Computed values

At the DD-PBE0 on HSE06 geometries level, Sc_Hf–Nb_Hf in monoclinic HfO₂ (-1 charge state, S = 1/2, symmetry close to C1) shows a summed spin population Σρ(Hf) of 0.03 electrons, a summed spin population Σρ(Nb) of 0.77 electrons, a summed spin population Σρ(O) of 0.19 electrons and a summed spin population Σρ(Sc) of 0.00 electrons.